Computed values

Q: What does rev-vdW-DF2 give for ordered Mo0.75W0.25Se0.5Te1.5 (space group Pmm2)?
A: The ΔHf is -0.30 eV atom⁻¹.